Calculated properties

At the binary-encounter-Bethe (BEB) theory on G0W0 levels//ωB97X-D3(BJ) level, gaseous W(CO)3 (name: tricarbonyltungsten) (remark: not checked against measurements) shows a total electron-impact ionization cross section at 8 eV of 0.0232 Å², a total electron-impact ionization cross section at 10 eV of 1.07 Å², a total electron-impact ionization cross section at 12 eV of 2.11 Å², a total electron-impact ionization cross section at 15 eV of 3.52 Å², a total electron-impact ionization cross section at 20 eV of 6.87 Å² and a total electron-impact ionization cross section at 30 eV of 11.5 Å². According to binary-encounter-Bethe (BEB) theory on G0W0 levels//ωB97X-D3(BJ), gaseous Mo(EtCp)(CO)(NO) (name: carbonyl(ethylcyclopentadienyl)(nitrosyl)molybdenum) (remark: not checked against measurements) has a total electron-impact ionization cross section at 8 eV of 0.222 Å², a total electron-impact ionization cross section at 10 eV of 1.41 Å², a total electron-impact ionization cross section at 12 eV of 2.98 Å², a total electron-impact ionization cross section at 15 eV of 5.86 Å², a total electron-impact ionization cross section at 20 eV of 12.1 Å² and a total electron-impact ionization cross section at 30 eV of 21.2 Å². At the binary-encounter-Bethe (BEB) theory on G0W0 levels//ωB97X-D3(BJ) level, gaseous Ti(OEt) (name: ethoxotitanium) (remark: not checked against measurements; a ground state's spin is unsure) shows a total electron-impact ionization cross section at 8 eV of 0.600 Å², a total electron-impact ionization cross section at 10 eV of 1.39 Å², a total electron-impact ionization cross section at 12 eV of 2.39 Å², a total electron-impact ionization cross section at 15 eV of 3.93 Å², a total electron-impact ionization cross section at 20 eV of 6.61 Å² and a total electron-impact ionization cross section at 30 eV of 10.1 Å². At the binary-encounter-Bethe (BEB) theory on G0W0 levels//ωB97X-D3(BJ) level, gaseous Zn(tBu) (name: (tert-butyl)zinc) (remark: not checked against measurements) shows a total electron-impact ionization cross section at 8 eV of 0.222 Å², a total electron-impact ionization cross section at 10 eV of 0.725 Å², a total electron-impact ionization cross section at 12 eV of 1.40 Å², a total electron-impact ionization cross section at 15 eV of 3.00 Å², a total electron-impact ionization cross section at 20 eV of 6.30 Å² and a total electron-impact ionization cross section at 30 eV of 10.9 Å². At the binary-encounter-Bethe (BEB) theory on G0W0 levels//ωB97X-D3(BJ) level, gaseous InMe2(NEt2) (name: (diethylamido)dimethylindium) (remark: not checked against measurements) shows a total electron-impact ionization cross section at 8 eV of 0.0729 Å², a total electron-impact ionization cross section at 10 eV of 0.584 Å², a total electron-impact ionization cross section at 12 eV of 1.51 Å², a total electron-impact ionization cross section at 15 eV of 4.20 Å², a total electron-impact ionization cross section at 20 eV of 9.97 Å² and a total electron-impact ionization cross section at 30 eV of 18.2 Å². According to binary-encounter-Bethe (BEB) theory on G0W0 levels//ωB97X-D3(BJ), gaseous Mo(PhEt)2 (name: bis(ethylbenzene)molybdenum) (remark: not checked against measurements) has a total electron-impact ionization cross section at 8 eV of 2.77 Å², a total electron-impact ionization cross section at 10 eV of 5.08 Å², a total electron-impact ionization cross section at 12 eV of 8.03 Å², a total electron-impact ionization cross section at 15 eV of 14.0 Å², a total electron-impact ionization cross section at 20 eV of 24.7 Å² and a total electron-impact ionization cross section at 30 eV of 39.4 Å². According to binary-encounter-Bethe (BEB) theory on G0W0 levels//ωB97X-D3(BJ), gaseous Ru(PhEt) (name: (ethylbenzene)ruthenium) (remark: not checked against measurements) has a total electron-impact ionization cross section at 8 eV of 1.17 Å², a total electron-impact ionization cross section at 10 eV of 2.92 Å², a total electron-impact ionization cross section at 12 eV of 4.87 Å², a total electron-impact ionization cross section at 15 eV of 8.47 Å², a total electron-impact ionization cross section at 20 eV of 14.6 Å² and a total electron-impact ionization cross section at 30 eV of 22.9 Å². According to binary-encounter-Bethe (BEB) theory on G0W0 levels//ωB97X-D3(BJ), gaseous Sn(NEtMe)2 (name: bis(ethylmethylamido)tin) (remark: not checked against measurements) has a total electron-impact ionization cross section at 8 eV of 0.0672 Å², a total electron-impact ionization cross section at 10 eV of 1.03 Å², a total electron-impact ionization cross section at 12 eV of 2.31 Å², a total electron-impact ionization cross section at 15 eV of 5.29 Å², a total electron-impact ionization cross section at 20 eV of 11.6 Å² and a total electron-impact ionization cross section at 30 eV of 20.3 Å².